We ran r2SCAN+rVV10 on Ga3AsTeSe2 (Cm) and found that its Pugh's ratio B/G is 1.62, its longitudinal speed of sound is 3.93 km s⁻¹, its transverse acoustic velocity is 2.29 km s⁻¹, its v_m is 2.54 km s⁻¹, its Debye temperature θ_D is 257 K and its κ_min is 0.55 W/(m K).
As measured, KBH4 (Fm-3m) has a formation enthalpy of -54.2 kcal/mol (298 K). When beta-potassium tetrahydridoborate is calculated with r2SCAN meta-GGA, the formation energy per atom is -0.46 eV/atom.